r²SCAN predicts that Mg$_{2}$Pd$_{5}$Hg$_{2}$Cd [P4/mmm, tetragonal] has a total magnetic moment per atom of 0.00 Bohr magnetons per atom.

r²SCAN gives Ba2PtRhN2 [Pmmm] a total magnetic moment per atom of 0.00 Bohr magnetons per atom.

r²SCAN predicts that Ru$_{3}$Be [Cmcm, orthorhombic] has a total magnetic moment per atom of 0.00 Bohr magnetons per atom.

PBEsol gives Zr$_{2}$Rh [P6$_{2}$22, hexagonal] a total magnetic moment per atom of 0.00 Bohr magnetons per atom.

r2SCAN+rVV10 predicts that Bi$_{2}$GeI$_{2}$ [R$\bar{3}$m, rhombohedral] has a total magnetic moment per atom of 0.00 Bohr magnetons per atom.

r2SCAN+D4 gives RhTeCl [Pmmn, orthorhombic] a total magnetic moment per atom of 0.00 Bohr magnetons per atom.

r²SCAN predicts that Cr$_{2}$B$_{3}$ [Cmcm, orthorhombic] has a total magnetic moment per atom of 0.00 Bohr magnetons per atom.

r²SCAN predicts that β-lithium antimonide has a total magnetic moment per atom of 0.00 Bohr magnetons per atom.

r2SCAN+rVV10 gives HgSnCl$_{3}$ [C2/m, monoclinic] a total magnetic moment per atom of 0.00 Bohr magnetons per atom.

LDA predicts that LiBa2Cd [Fm-3m] has a total magnetic moment per atom of 0.00 Bohr magnetons per atom.

HSE06 predicts that CsAgPdCl$_{6}$ [F$\bar{4}$3m, cubic] has a total magnetic moment per atom of 0.00 Bohr magnetons per atom.

r2SCAN+rVV10 gives TlSnVO$_{4}$ [R3m, rhombohedral] a total magnetic moment per atom of 0.00 Bohr magnetons per atom.

r2SCAN+rVV10 gives Li$_{4}$OBr$_{2}$ [P$\bar{6}$, hexagonal] a total magnetic moment per atom of 0.00 Bohr magnetons per atom.

r²SCAN gives RhAuZn2 [P4/mmm] a total magnetic moment per atom of 0.00 Bohr magnetons per atom.

r²SCAN gives Ho$_{3}$InAs$_{4}$ [Pm$\bar{3}$m, cubic] (remark: 4f moments left out) a total magnetic moment per atom of 0.00 Bohr magnetons per atom.

r2SCAN+rVV10 gives KZr$_{2}$Te$_{3}$ [P$\bar{6}$m2, hexagonal] (remark: the magnetic order is undecided) a total magnetic moment per atom of 0.10 Bohr magnetons per atom.

r2SCAN+rVV10 gives lead cyanamide [P2$_{1}$/m, monoclinic] a total magnetic moment per atom of 0.00 Bohr magnetons per atom.

r²SCAN gives ZnGa$_{4}$P$_{4}$S [Imm2, orthorhombic] a total magnetic moment per atom of 0.00 Bohr magnetons per atom.

r²SCAN gives La$_{3}$Rh$_{4}$Ge$_{16}$ [I4/mmm, tetragonal] a total magnetic moment per atom of 0.00 Bohr magnetons per atom.

rev-vdW-DF2 gives hexagonal yttrium oxysulfide a total magnetic moment per atom of 0.00 Bohr magnetons per atom.

r²SCAN gives Re$_{2}$Al [I4/mmm, tetragonal] a total magnetic moment per atom of 0.00 Bohr magnetons per atom.

r²SCAN gives PbZnTe$_{2}$ [P3m1, trigonal] a total magnetic moment per atom of 0.00 Bohr magnetons per atom.

PBEsol predicts that FrBiF6 [R-3] has a total magnetic moment per atom of 0.00 Bohr magnetons per atom.

r²SCAN gives Sr$_{3}$O$_{2}$(CN$_{2}$) [P$\bar{3}$m1, trigonal] a total magnetic moment per atom of 0.00 Bohr magnetons per atom.

r²SCAN gives Sr2TiGeO6 [Fm-3m] a total magnetic moment per atom of 0.00 Bohr magnetons per atom.

r2SCAN+rVV10 gives FePdAs4 [Fdd2] a total magnetic moment per atom of 0.00 Bohr magnetons per atom.

r²SCAN gives ScAuAl [P-62m] a total magnetic moment per atom of 0.00 Bohr magnetons per atom.

HSE06 predicts that calcium tungstate [I4$_{1}$/a, tetragonal] has a total magnetic moment per atom of 0.00 Bohr magnetons per atom.

r2SCAN+rVV10 gives BaPb2Bi2 [R-3m] a total magnetic moment per atom of 0.00 Bohr magnetons per atom.

r2SCAN+rVV10 gives SnH$_{2}$·NH$_{3}$·H$_{2}$O [P2$_{1}$, monoclinic] a total magnetic moment per atom of 0.00 Bohr magnetons per atom.

r2SCAN+U gives Li3CoMoO5 [P-1] (remark: the magnetic order is undecided) a total magnetic moment per atom of 0.00 Bohr magnetons per atom.

r2SCAN+rVV10 gives LiSr$_{2}$CuN$_{2}$ [C2/m, monoclinic] a total magnetic moment per atom of 0.00 Bohr magnetons per atom.